DFT results

We ran DFT (r2SCAN) on SrCu2Ga in R-3m (remark: not checked against measurements) and found that its PDOS_Ga-s(EF)/ΣPDOS(EF) is 2 % and its percentage Ga p character of the projected density of states at the Fermi level is 53 %.
We ran DFT (r2SCAN) on Au2TiAl in Fm-3m (remark: not checked against measurements; the lattice has imaginary phonons at 295 K in one or more functionals) and found that its percentage Au p character of the projected density of states at the Fermi level is 3 % and its percentage Au d character of the projected density of states at the Fermi level is 10 %.
We ran DFT (r2SCAN) on ScCu2Si2 in I4/mmm (remark: not checked against measurements) and found that its PDOS_Cu-s(EF)/ΣPDOS(EF) is 1 %, its percentage Cu p character of the projected density of states at the Fermi level is 6 % and its percentage Cu d character of the projected density of states at the Fermi level is 14 %.
When δ-Ni2Al3 is calculated with DFT (r2SCAN) (remark: not checked against measurements), the PDOS_Al-s(EF)/ΣPDOS(EF) is 5 %, the percentage Al p character of the projected density of states at the Fermi level is 45 %, the percentage Al d character of the projected density of states at the Fermi level is 1 %, the PDOS_Ni-s(EF)/ΣPDOS(EF) is 2 %, the percentage Ni p character of the projected density of states at the Fermi level is 6 % and the percentage Ni d character of the projected density of states at the Fermi level is 40 %.